formula; symmetry; case; method; F's donor level below the conduction-band bottom, by HSE06 [eV]; defect's acceptor level by HSE06, above the valence-band top [eV]; defect's deepest level by HSE06, from the nearer band edge [eV]
YSI; R3m, rhombohedral; F_S; the study of a defect in HSE06 (in r2SCAN+rVV10's lattice); 0.55; 3.76; 0.55